Calculated properties

## Ta-V-Al compound TaVAl (Imma, #74)
DFT-r2SCAN results
remark: metallic, and in good metals electrons carry most of the heat
κel at 300 K from the Wiedemann–Franz relation: 19 W m⁻¹ K⁻¹
ratio of bulk modulus to shear modulus: 1.56
longitudinal speed of sound: 5.84 km s⁻¹
transverse sound velocity: 3.43 km s⁻¹
vm: 3.80 km s⁻¹
T_Debye: 455 K
lower limit of lattice thermal conductivity: 1.1 W m⁻¹ K⁻¹

## MgAl2Ge2 (magnesium aluminum germanide) (P-3m1, #164)
DFT-r2SCAN results
plasma energy: 1.23 eV
√⟨v_F²⟩: 3.53 ×10⁵ m/s
ρ0λ product: 125 ×10⁻¹⁶ Ω m²
smallest intraband plasma frequency: 1.15 eV
highest plasma frequency ωp in any direction: 1.38 eV
ρ × λ (best axis): 97.8 ×10⁻¹⁶ Ω m²

## LiMnInF6 (lithium manganese indium fluoride) (P42nm, #102)
r²SCAN+U results
NV (300 K): 1.5e+21 cm^-3
energy offset ΔE to the next same-spin valence band: 0.00 eV
separation of the valence-band edges of the two spin channels: 2.94 eV

## CuCdPtO4 (copper cadmium platinum oxide) (Imma, #74)
DFT-HSE06 results
magnitude of the largest Cu magnetic moment within atomic spheres: 0.74 Bohr magnetons
magnitude of the largest O magnetic moment within atomic spheres: 0.12 Bohr magnetons

## NbMnGe (niobium manganese germanide) (Pnma, #62)
DFT-r2SCAN results
minimum Mn–Ge interatomic distance: 2.44 Å
minimum Nb–Ge interatomic distance: 2.67 Å

## KMnInBr4 (potassium manganese indium bromide) (P21/m, #11)
r²SCAN+U+rVV10 results
number of electrons in occupied 3p states per K atom: 6.0
occupied K 3p band center relative to the valence band maximum: -12.75 eV
number of electrons in occupied 3d states per Mn atom: 5.2
occupied Mn 3d band center relative to the valence band maximum: -3.31 eV
number of electrons in occupied 5s states per In atom: 2.0
occupied In 5s band center relative to the valence band maximum: -2.10 eV

## Cs2KMoCl6 (cesium potassium molybdenum chloride) (Fm-3m, #225)
r²SCAN+U+rVV10 results
minimum Mo–Cl interatomic distance: 2.46 Å
minimum K–Cl interatomic distance: 2.92 Å
minimum Cs–Cl interatomic distance: 3.81 Å

## La5InTe4 (I4/m)
r²SCAN+rVV10 results
remark: metallic, and in good metals electrons carry most of the heat
ratio of bulk modulus to shear modulus: 1.96
longitudinal speed of sound: 3.82 km s⁻¹
transverse sound velocity: 2.11 km s⁻¹
vm: 2.35 km s⁻¹
T_Debye: 215 K
lower limit of lattice thermal conductivity: 0.42 W m⁻¹ K⁻¹

## Mn-Pd-Pt compound Mn3Pd2Pt3 (Cmmm, #65)
DFT-r2SCAN results
zz component of the Pd electric-field-gradient tensor in its principal axis system: 4.75 ×10²¹ V/m²
EFG asymmetry parameter η at the Pd site: 0.75
magnitude of CQ(Pd): 75.9 MHz
highest Pd NQR frequency: 20.9 MHz

## Bi2(SO4)(TeO3)2 (C2/c, #15)
r²SCAN shifted to the HSE06 gap results
threshold energy for direct absorption of 1 per micrometer: 5.05 eV
calculated absorption threshold measured from the band-gap energy: 0.11 eV
threshold energy for direct absorption of 10 per micrometer: 5.18 eV
α_dir(589 nm): 0.00 per μm
theoretical maximum power conversion efficiency of a 0.5 μm thick solar cell from direct absorption: 0.0 %

## Rh-Ir compound Rh3Ir2 (P21/m, #11)
DFT-r2SCAN results
L*: 92
a*: -1
CIELAB b*: 2
metric chroma C*ab: 2

## Hf-Zr-Fe-Ni compound HfZrFeNi (F-43m, #216)
DFT-r2SCAN results
unscreened plasma energy of the conduction electrons: 4.27 eV
lowest plasmon energy: 17.16 eV
absorptance averaged over the solar spectrum in the opaque limit: 43 %
T_vis of a 10 nm film: 26 %
average imaginary part of the interband relative permittivity (800–2500 nm): 33

## Sr3Ag2Sb3 (strontium silver antimonide) (Cmcm, #63)
r²SCAN+rVV10 results
DOS(EF): 0.28 per eV per atom

## Sr4CoSbO8 (Cmmm)
r²SCAN+U results
me* along b: 12 m_e
effective mass of electrons along the crystallographic a axis: 23 m_e
effective electron mass in the c direction: 33 m_e

## Gd4Zn3Si5 (gadolinium zinc silicide) (Pmm2, #25)
DFT-r2SCAN results
Gd 5d partial density of states at the Fermi level per eV per Gd atom: 0.55
Gd 4f partial density of states at the Fermi level per eV per Gd atom: 0.027
Zn 3d partial density of states at the Fermi level per eV per Zn atom: 0.009
Si 3p partial density of states at the Fermi level per eV per Si atom: 0.096

## BaAu11Ga (C2/m)
DFT-r2SCAN results
zz component of the Ba electric-field-gradient tensor in its principal axis system: -1.84 ×10²¹ V/m²
EFG asymmetry parameter η at the Ba site: 0.85
magnitude of CQ(Ba): 10.5 MHz
highest Ba NQR frequency: 5.85 MHz
zz component of the Ga electric-field-gradient tensor in its principal axis system: -10.1 ×10²¹ V/m²
EFG asymmetry parameter η at the Ga site: 0.17